Simulation summary

| compound | case | method | ⁷³Ge NQCC (eQV_zz/h) [MHz] | local spin population from Voronoi analysis [electrons] |
|---|---|---|---|---|
| rutile GeO₂ | (N_O + N_O) complex, charge -1, spin 1/2, about C1 symmetry, nucleus: Ge with 5 O at 1.89 to 1.90 Å and 1 N at 1.92 Å, 1.92 Å from the atom with the most spin | DD-PBE0 on HSE06 geometries | -16.9 | -0.005 |